Calculated properties

Calculations on the second transition state in the aqueous oxidation of the Si-H bond of Si(SiH3)F2-H (a cluster model of silicon) by H2O2 with NH3 (3 further explicit waters, etchant at 1 mol/L, its parts already together, multistep oxidation; at this point: H-O forms, Si-H breaks, O-O breaks and H transfer) with B3LYP-D4/C-PCM yield a Si–H(leaving group) distance of 1.611 angstrom and a magnitude of the imaginary vibrational frequency of 672 cm⁻¹.
With ωB97X-D3(BJ), we obtain for SiHF3 + AlH3 → SiH2F2 + AlH2F (gas-phase ligand exchange) a length of the newly formed Si–H bond in the first product of 1.47 angstrom, a Mayer bond order of the new Si-H bond in the first product of 0.95, a Hirshfeld partial charge on the Si atom of the first product of 0.53 e, a r(Al–F) for the bond formed in the second product of 1.66 angstrom, a Mayer bond order of the second product's new aluminum–fluorine bond of 1.08 and an Al Hirshfeld charge (product 2) of 0.61 e.
Calculations on the intermediate in the aqueous oxidation of the Si-H bond of SiH-H on an edge of a ten-atom cage cut from silicon and capped with H, as on a (100) face (a cluster model of silicon) by H2O2 with F⁻ (3 further explicit waters, etchant at 1 mol/L, its parts already together, multistep oxidation; at this point: adduct) with B3LYP-D4/C-PCM yield a Si–H(leaving group) distance of 1.498 angstrom, a Si–O bond distance (new bond) of 1.925 angstrom and a bond angle between the newly attached and departing groups of 81 deg.
With ωB97X-D3(BJ), we obtain for the reactant complex of the gas-phase reaction MoO2(acac)2 + SiH(NH2)3 → MoH(O)(OSi(NH2)3)(acac)2 (singlet; second reactant: a molecular model of a hydride on nitride; surface modeled: silicon nitride; acac: acetylacetonate) a d(Si–H) for the bond broken by the reaction of 1.49 angstrom, a Mayer bond index of the Si-H bond that the reaction cleaves of 0.94, a Mo–H distance (bond formed in the reaction) of 4.07 angstrom, a MBO(Mo–H) for the bond formed during the reaction of 0.00, a Si–O distance (bond formed in the reaction) of 3.59 angstrom and a MBO(Si–O) for the bond formed during the reaction of 0.00.